Calculated properties

## beta-gallia, Ge atom occupying a Ga lattice site complexed with a vacancy on the Ga sublattice, charge -1, spin 1/2, on the Ga site with 4 O at a mean 1.84 Å and the Ga site with 4 O at a mean 1.84 Å, about Cs symmetry, nucleus: Ga with 6 O at 1.91 to 2.12 Å, 2.01 Å from the atom with the most spin
HSE06 results
remark: this charge is never the stable one; the isotropic part lacks core polarization
gallium-69 hyperfine parameter along the principal axis of weakest coupling: -77.8 MHz
⁶⁹Ga A-tensor eigenvalue of intermediate magnitude: -79.4 MHz
largest-magnitude principal value of the ⁶⁹Ga hyperfine tensor: -80.5 MHz

## wurtzite GaN (P63mc), Li on Ga's site, charge 0, spin 1, about Cs symmetry, nucleus: Ga with 4 N at 1.94 to 1.95 Å, 3.54 Å from the atom with the most spin
HSE06 results
remark: the isotropic part lacks core polarization
gallium-69 hyperfine parameter along the principal axis of weakest coupling: -5.69 MHz
⁶⁹Ga A-tensor eigenvalue of intermediate magnitude: -6.40 MHz
largest-magnitude principal value of the ⁶⁹Ga hyperfine tensor: -6.50 MHz

## InGaZnO4 (P2/m), Ga on Zn's site next to Zn on Ga's site, Ga and Zn ordered in rows, charge +1, spin 1/2, about C1 symmetry, nucleus: Ga with 4 O at 1.86 to 1.90 Å, part of the defect, 4.17 Å from the atom with the most spin
HSE06 results
remark: the isotropic part lacks core polarization
gallium-69 hyperfine parameter along the principal axis of weakest coupling: -2.14 MHz
⁶⁹Ga A-tensor eigenvalue of intermediate magnitude: -2.69 MHz
largest-magnitude principal value of the ⁶⁹Ga hyperfine tensor: -2.82 MHz

## ZB gallium(III) arsenide, vacancy on the Ga sublattice, charge -2, spin 1/2, about C3v symmetry, nucleus: Ga with 4 As at 2.45 to 2.46 Å, 4.73 Å from the atom with the most spin, mean of 3 alike
HSE06 results
remark: sensitive to the k-mesh; the isotropic part lacks core polarization
gallium-69 hyperfine parameter along the principal axis of weakest coupling: -11.2 MHz
⁶⁹Ga A-tensor eigenvalue of intermediate magnitude: -11.5 MHz
largest-magnitude principal value of the ⁶⁹Ga hyperfine tensor: -12.0 MHz